Within PBE+D3(BJ), zinc-blende CuCl(110) [F-43m] (13.4 Å film) (remark: doubtful: it includes the strain energy of another functional's geometry) is found to have a γ_surf of 0.13 J/m^2.
Mn3Cu2AuSn2 [Pm] was studied in DFT (PBE), where its E_f equals 0.13 eV per atom.
Within DFT-LDA, AgCuAl2 [P4mm] (remark: doubtful) is found to have a mean magnitude of the group velocity on the Fermi surface of 7.795 10⁵ m/s.
PbCdTe2(11-20) [R-3m] (4.4 Å film) was studied in DFT-LDA, where its ionization energy equals 5.11 eV.